Calculations on CaMnRuP2 in I-4m2 with DFT (r2SCAN) yield an atomic volume of 15.7 A^3/atom.